{"compound": "amorphous SiO2 with a surface OH density of 4.1 nm⁻²", "system": "etch step (*O)2Si(OH)2 + H2O(g) → (*O)Si(OH)3 + *OH (H2O breaking the Si-O back bond, with a neighbouring group of the surface as the proton's relay; once the site has reacted with 1 H2O), at the Si that starts bonded to O at 1.62, O at 1.63, O at 1.63 and O at 1.64 Å, whose 1.64 Å bond breaks, 1.45 nm² cell", "method": "transition-state theory on rev-vdW-DF2//r²SCAN+rVV10", "remark": "r2SCAN+rVV10 missed its lab check on barriers; one patch of a glass that a learned potential made; one site of one small amorphous model; the surface is metastable, as it has a lower form", "log10 reaction rate (s⁻¹ per free site, from gas, 1 Torr, 250 °C)": -10.9, "log10 reaction rate (s⁻¹ per free site, from gas, 1 Torr, 600 °C)": -5.4, "log10 of the elementary-step rate constant in s⁻¹ from the adsorbed state at T = 25 °C": -21.6, "log10 of the elementary-step rate constant in s⁻¹ from the adsorbed state at T = 250 °C": -6.6, "log10 of the elementary-step rate constant in s⁻¹ from the adsorbed state at T = 600 °C": 1.3}
{"compound": "free-standing (11-20) film of 8 cation layers cut from hexagonal (P-3m1) La2O3", "system": "indexed on a 3.9 × 3.9 × 6.1 Å cell, bare", "method": "PBEsol on r²SCAN+rVV10 geometries", "remark": "not checked against measurements", "surface energy γ (mean of both faces) [J/m^2]": 1.07, "energy relative to the bulk hexagonal (P-3m1) phase [meV per cation]": 346.0, "magnitude of the vacuum-level step across the film [eV]": 0.01}
{"compound": "host O atom near the interface of a-HfO2 on a-InGaZnO4", "system": "1.8 Å into the amorphous HfO2 from interface 1, total charge +1, reaction: O-H → H on another O, sought towards the channel's middle", "method": "HISS + transition-state theory with a kT/h prefactor", "remark": "one path at one site in one model; not checked against measurements", "log10 of the ZPE-corrected forward rate constant in s⁻¹ at 125 °C": 10.7, "log10 of the ZPE-corrected forward rate constant in s⁻¹ at 400 °C": 11.8, "log10 of the ZPE-corrected reverse rate constant in s⁻¹ at 125 °C": 7.9, "log10 of the ZPE-corrected reverse rate constant in s⁻¹ at 400 °C": 10.2}
{"compound": "reduced-density amorphous InGaZnO4 (ρ = 4.75 g cm⁻³)", "system": "H atom (neighbours Ga at 1.63 Å (which has 3 O), In at 1.89 Å (4 O); nearest O at 2.72 and 2.76 Å) at an O vacancy holding one H (charge 0; as H on metal; the missing O was bonded to 2 In and 1 Ga; nearest metals Ga at 1.7 Å, In at 1.9 Å, Ga at 3.3 Å, In at 3.4 Å and Zn at 3.7 Å)", "method": "LAK on r²SCAN geometries", "remark": "not checked against measurements; a learned potential made the glass; this form is never the stable one in HSE06", "isotropic hyperfine coupling a_iso(¹H) [MHz]": 8, "A_min(¹H) (hyperfine principal value of smallest magnitude) [MHz]": 7.0, "principal ¹H hyperfine coupling constant of intermediate magnitude [MHz]": 7.6, "¹H hyperfine coupling tensor principal component (largest in magnitude) [MHz]": 9.4}
{"compound": "the gas-phase reaction TeI2 → TeI + I", "method": "a collision-limit estimate on ωB97M(2)//PBE0-D3(BJ)", "remark": "not checked against measurements; spin-orbit coupling is treated only roughly", "upper limit of log10 k∞ (k∞ in s⁻¹) at 200 °C": -0.8, "upper limit of log10 k∞ (k∞ in s⁻¹) at 300 °C": 2.0, "upper limit of log10 k∞ (k∞ in s⁻¹) at 400 °C": 4.0}
{"compound": "fluorinated (-111) surface of monoclinic HfO2 with 18.3 fluorine atoms per square nanometer", "system": "one impact of a neutral 25 eV H atom, incident along the normal, on a line that passes 1.14 Å from F 1.0 Å above the top and 1.30 Å from Hf 0.5 Å below the top, slab at 0 K, at the moment of the greatest force on the projectile", "method": "RPBE on r²SCAN geometries", "remark": "not checked against measurements; one trajectory, not a mean", "potential energy U, with U = 0 for the slab at rest and the projectile infinitely far away [eV]": 14.80}
{"compound": "Ru(0001), with a full layer of H in fcc hollows", "system": "O atom (bonded to N) of intact adsorbed NO, coverage 0.99 per nm²", "method": "r²SCAN+rVV10", "remark": "a bond of the surface opens", "length of the O–N bond [Å]": 1.20, "vertical distance above the highest heavy atom of the adsorbate-free surface [Å]": 2.7}
{"compound": "amorphous multicomponent oxide with In, Ga and Zn cations in a mole ratio of 2:1:1", "system": "O atom (bonded to 2 In and 2 Zn; 3.94 Å from the defect) at an O vacancy holding two H (charge +2; as one H on metal and a hydroxyl; the missing O was bonded to 3 In; nearest metals In at 1.9 Å, In at 2.1 Å, In at 2.3 Å, In at 3.1 Å and Ga at 3.3 Å)", "method": "r2SCAN", "remark": "such values missed their lab check; a learned potential made the glass", "¹⁷O quadrupolar coupling constant C_Q [MHz]": -2.01, "ηQ": 0.43}